First-principles data

CsCu6 (P-3m1) | r²SCAN+rVV10 | mean atomic volume: 24 A^3/atom